| compound | symmetry | system | method | result | measured |
|---|---|---|---|---|---|
| calcium aluminum oxide Ca₃Al₂O₆ | I4/mmm | - | r²SCAN | shear modulus 79 GPa; Young's modulus 202 GPa | Ca3Al2O6 (Pa-3): Young's modulus 145 GPa |
| Zn2TiO4 | P4322 | Mg on Ti's site | the study of a defect (r2SCAN, against HSE06's band edges) | defect's formation energy in mid-gap, under the growth that favours it 1.10 eV | - |